DFT results

HSE06 gives CoLi2Sr2O2S2 (I4/mmm) (+1.5% uniaxial deformation along [001]) a largest atomic spin magnetic moment of 2.427 μ_B.